Computed values

YMn2Si2 (I4/mmm), j: 0.65, double counting: fixed, bands: pbesol, kelvin: 600 by PBEsol+DMFT at 600 K with J = 0.65 eV and a fixed double counting => magnetic-ion contribution to the states at the poorer edge of the DMFT gap (0 if there is no gap or a wide band sets it) 0.00 %
BeB2O4 (Pna21) by r2SCAN => D_calc 3.20 g/cc, signed distance to the hull of all other phases (positive above) 38 meV atom⁻¹, E_coh 6.60 eV per atom
monoclinic Cu₂K₃Cl₉ (C2/c) by r2SCAN => D_calc 2.65 g/cc, signed distance to the hull of all other phases (positive above) 38 meV atom⁻¹, E_coh 2.85 eV per atom
Ca3TiOS4 (Pnnm) by r2SCAN => mean atomic volume 20.5 Å³ per atom
AgSbSe2 (R-3m) by r²SCAN+rVV10 => D_calc 6.87 g/cc, signed distance to the hull of all other phases (positive above) 11 meV atom⁻¹, E_coh 3.06 eV per atom [experiment: density 6.6 g/cm³ (rhombohedral)]
rhombohedral ReK₂Cl₂F₄ (R3̄) by r2SCAN => E_f -2.34 eV per atom
rhombohedral VGa₂CoTe₆ (R3̄m) by r²SCAN+rVV10 => largest atom-resolved magnetic moment 2.37 Bohr magnetons, net magnetization 0.00 T, spin polarization ratio at the Fermi energy (absolute value) 0.00 %, E(lowest non-FM order) − E(FM) -56 meV per magnetic atom
hexagonal Ga₃InN₄ (P6₃mc) by r2SCAN => D_calc 6.40 g/cc, signed distance to the hull of all other phases (positive above) 29 meV atom⁻¹, E_coh 4.24 eV per atom